{"formula": "MgHf2Zr", "sg": "P4mm", "xc": "r2SCAN", "electric field gradient Vzz at Mg [×10²¹ V/m²]": -1.07, "Mg quadrupolar asymmetry parameter ηQ": 0.00, "magnitude of e²qQ/h at the Mg site [MHz]": 5.14, "highest NQR transition frequency for Mg [MHz]": 1.54, "electric field gradient Vzz at Zr [×10²¹ V/m²]": -0.56, "Zr quadrupolar asymmetry parameter ηQ": 0.00}
{"formula": "La3Ni2Si4", "sg": "C2/m", "xc": "r2SCAN", "electric field gradient Vzz at Ni [×10²¹ V/m²]": 3.65, "Ni quadrupolar asymmetry parameter ηQ": 0.20, "magnitude of e²qQ/h at the Ni site [MHz]": 14.3, "highest NQR transition frequency for Ni [MHz]": 7.19}
{"formula": "Ti2CoIr2CuAl2", "sg": "P-4m2", "xc": "r2SCAN", "electric field gradient Vzz at Ti [×10²¹ V/m²]": -0.46, "Ti quadrupolar asymmetry parameter ηQ": 0.93, "magnitude of e²qQ/h at the Ti site [MHz]": 2.78, "highest NQR transition frequency for Ti [MHz]": 0.539, "electric field gradient Vzz at Co [×10²¹ V/m²]": 0.09, "Co quadrupolar asymmetry parameter ηQ": 0.00}
{"formula": "CaYPd5P2", "sg": "P4/mmm", "xc": "r2SCAN", "electric field gradient Vzz at P [×10²¹ V/m²]": 5.60, "P quadrupolar asymmetry parameter ηQ": 0.00}
{"formula": "ordered Hf1.5Ti1.5In", "sg": "Pmmm", "xc": "r2SCAN", "electric field gradient Vzz at In [×10²¹ V/m²]": -1.17, "In quadrupolar asymmetry parameter ηQ": 0.28, "magnitude of e²qQ/h at the In site [MHz]": 21.8, "highest NQR transition frequency for In [MHz]": 3.61}
{"formula": "LiPd6Be5", "sg": "Immm", "xc": "r2SCAN", "electric field gradient Vzz at Li [×10²¹ V/m²]": -0.01}
{"formula": "ZrRhPdZn", "sg": "I-4m2", "xc": "r2SCAN", "electric field gradient Vzz at Pd [×10²¹ V/m²]": 3.54, "Pd quadrupolar asymmetry parameter ηQ": 0.00, "magnitude of e²qQ/h at the Pd site [MHz]": 56.5, "highest NQR transition frequency for Pd [MHz]": 17.0, "electric field gradient Vzz at Zn [×10²¹ V/m²]": -1.77, "Zn quadrupolar asymmetry parameter ηQ": 0.00}
{"formula": "Ce3Ni13B2", "sg": "P6/mmm", "xc": "r2SCAN", "electric field gradient Vzz at B [×10²¹ V/m²]": -0.53, "B quadrupolar asymmetry parameter ηQ": 0.00, "magnitude of e²qQ/h at the B site [MHz]": 0.524, "highest NQR transition frequency for B [MHz]": 0.262}